Computed values

Crystal  Space group  Case  Theory  Remark  Result
H1 Li1 O1  -  neutral Li-site vacancy in a sheet, cell size N_atoms = 24  WC  -  work function Φ 5.10 eV
CaMgS2  R-3m  (11-20) surface, 5.7 Å film  HSE06@PBE  -  computed direct band gap 2.505 eV
Mo4 S1 Se3 Te4  P3m1  Sb substituting for Te (site 4 of 4), 1 in every 12 substituted  LDA  doubtful: it includes the strain energy of another functional's geometry  ΔE_sub 1.01 eV
Nowotny–Juza LiZnN (110) surface  -  slab thickness = 5.2 Å  RPBE+D3  -  EA 3.26 eV
Fe4MnCo2Pt  P4/mmm  -  PET-OMat-S (machine-learned potential)  -  Hill-averaged shear modulus G_H 71.51 GPa; Hill-averaged Young's modulus 191.0 GPa; elastic stiffness constant C11 234.9 GPa; elastic stiffness constant C12 172.7 GPa; elastic stiffness constant C13 168.5 GPa; elastic stiffness constant C33 255.2 GPa
PtPdAuIn  Pmm2  (110) surface, 4.8 Å film  vdW-DF2  -  work function Φ 4.89 eV
C1 Ge3  R3m  neutral Ge-site vacancy (next to 1 C), supercell of 28 atoms, under germanium-rich conditions  AM05  doubtful: it includes the strain energy of another functional's geometry  E_form 0.35 eV
AlB2-type HfB2  P6/mmm  neutral Hf-site vacancy, cell size N_atoms = 24  SCAN  -  DOS within ~0.4 eV of E_F 0.152 states/eV per atom
Li4Si2PN3  Amm2  -  PBEsol  -  calculated density 1.608 g/cm^3; average nearest-neighbor distance ⟨d_NN⟩ 1.817 Å; a-axis lattice constant 5.580 Å; length of lattice vector b 5.445 Å; c 10.67 Å; mean nearest-neighbour (NN) separation for silicon 1.608 Å
β-MoSi2  P6222  -  HSE06  -  computed direct band gap 1.132 eV
Ag1 F4 H2 Na1 (010) surface  C2/m  slab thickness = 5.3 Å  PBEsol  -  valence band maximum below the vacuum level 5.77 eV
In1 Te1 (101) surface  I4/mcm  slab thickness = 5.4 Å  PBEsol  -  average nearest-neighbor distance ⟨d_NN⟩ 2.883 Å; film thickness (nucleus to nucleus) 3.497 Å; minimum nearest-neighbour distance 2.796 Å
MgAgAs-type YAuPb (110) surface  -  slab thickness = 11.9 Å  revPBE  -  DOS within ~0.2 eV of E_F 0.443 states/eV per atom
Au (001) surface  -  slab thickness = 10.3 Å  revPBE+D3(BJ)  -  DOS within ~0.2 eV of E_F 0.276 states/eV per atom
Li1 S2 Sb1  C2/c  -  PBE+D3(BJ)  -  computed bandgap 0.00 eV
Br2 Cl1 F7 Na8 Tl2  Pm  -  PBEsol  -  enthalpy of formation -2.13 eV per atom
N2 Ti1 Zr1 (11-20) surface  R-3m  slab thickness = 4.7 Å  r2SCAN  -  work function Φ 2.92 eV
C4 Ge1 Si3  Pm-3m  -  MACE-MPA-0 (machine-learned potential)  -  cell volume per atom 9.2 A^3/atom
Sb1 Sn1  -  thin film exposing the (100) face, ca. 9 Å thick, outermost tin exchanged for aluminum  PBE  -  DOS within ~0.2 eV of E_F 0.559 states/eV per atom
HfWNi4  -  (100) film, about 8 Å thick ({001} on the underlying tetragonal axes), with Pt for the outermost Ni  PBEsol  -  DOS within ~0.2 eV of E_F 0.881 states/eV per atom
Ge1 Si2 Sn1 (11-20) surface  R3m  4.1 Å thick hydrogen-passivated film  PBEsol  -  slab thickness between the outermost non-H nuclei 2.172 Å; minimum pair distance r_min (H atoms omitted) 2.346 Å
Pb2 Ru1 (100) surface  P42/mnm  slab thickness = 10.1 Å  r2SCAN+SOC  -  work function Φ 3.90 eV
Hf1 N2 Zr1  P-6m2  -  PBEsol  -  bulk modulus B_0 275 GPa
Ag6 Al1 Sn1  Pmm2  neutral Sn-site vacancy, 32-atom simulation cell, with respect to the elemental phases  MACE-MPA-0 (machine-learned potential)  -  E_form 0.87 eV
Cd1 Hg2 Se1 Te2  P3m1  neutral Te on the Se site, cell size N_atoms = 24  r2SCAN  -  average nearest-neighbor outward relaxation at the defect site 0.120 Å; maximum host-atom displacement 0.137 Å
lautite (CuAsS)  Pnma  (100) surface, 16.8 Å film  r2SCAN  -  valence band maximum below the vacuum level 4.31 eV
Cd2TeS  P-4m2  -  RPBE+D3  -  cell volume per atom 30.0 A^3/atom
D024 HfPd3 (0001) surface  P63/mmc  slab thickness = 7.0 Å  r2SCAN  doubtful: it includes the strain energy of another functional's geometry  surface energy γ 1.79 J m⁻²
Ga1 In3 Se4  P3m1  neutral H at an interstitial site, 32-atom simulation cell, with respect to the elemental phases  PBE+D4  doubtful: it includes the strain energy of another functional's geometry  E_form 1.36 eV
LiMnPO4  I-4  (100) surface, 9.7 Å film  LDA  -  net spin moment 0.71 μ_B/atom
As3 Ga7 P1 Sb3  P1  -  PET-OMAD-S (machine-learned potential)  -  cell volume per atom 24.6 A^3/atom
Pb3 Y5  P63/mcm  neutral Pb-site vacancy, cell size N_atoms = 32  LDA  -  DOS within ~0.4 eV of E_F 0.818 states/eV per atom